{"compound": "LiPd2Al4", "space_group": "R-3m", "method": "DFT (r2SCAN)", "mass per unit volume [g/cc]": 5.08, "ΔE vs. competing phases [meV atom⁻¹]": -3, "cohesive energy [eV per atom]": 4.12, "Fermi-level density of states [per eV per atom]": 0.29}
{"compound": "Zn8FeGa3O9N3", "space_group": "No. 1", "system": "(010) surface", "method": "DFT (r2SCAN)", "surface energy γ [J m⁻²]": 0.95}
{"compound": "Mg15TiV4O20", "space_group": "No. 2", "method": "r2SCAN+U", "shear modulus of elasticity [GPa]": 125, "modulus of elasticity [GPa]": 301}
{"compound": "Na2NiCuAl4Si2", "space_group": "I4/mmm", "method": "DFT (r2SCAN)", "shear modulus of elasticity [GPa]": 40, "modulus of elasticity [GPa]": 97}
{"compound": "Sc2ZrInP2S2", "space_group": "R-3m", "method": "DFT (r2SCAN)", "formation energy per atom [eV per atom]": -1.56}
{"compound": "SrBi2O6", "space_group": "No. 162", "method": "HSE06+D3", "formation energy per atom [eV per atom]": -1.38}
{"compound": "Ge4SiS6", "space_group": "No. 9", "method": "r2SCAN+D4", "bulk modulus B0 [GPa]": 17}
{"compound": "MgThN2", "space_group": "No. 166", "method": "DFT (r2SCAN)", "formation energy per atom [eV per atom]": -1.33}
{"compound": "Sr2AlO3Cl", "space_group": "No. 129", "method": "r2SCAN+rVV10", "formation energy per atom [eV per atom]": -3.22}
{"compound": "Sc5Os4In", "space_group": "No. 83", "system": "(110) surface", "method": "DFT (r2SCAN)", "surface energy γ [J m⁻²]": 1.99}
{"compound": "LiFeVO4", "space_group": "No. 62", "method": "r2SCAN+U", "formation energy per atom [eV per atom]": -2.19}
{"compound": "celsian (barium aluminum silicate)", "method": "DFT (PBEsol)", "calculated Eg^dir [eV]": 4.83}
{"compound": "NaPt", "space_group": "P-6m2", "method": "DFT (r2SCAN)", "mean atomic volume [Å^3/atom]": 16.5}
{"compound": "Hf2Zr2Tl3B3", "space_group": "No. 156", "method": "DFT (r2SCAN)", "formation energy per atom [eV per atom]": -0.48}
{"compound": "B2 MgAg", "space_group": "No. 221", "system": "(211) surface", "method": "DFT (r2SCAN)", "work function Φ [eV]": 3.69}
{"compound": "Cd2SbBr2", "space_group": "P21", "method": "DFT (r2SCAN)", "formation energy per atom [eV per atom]": -0.68}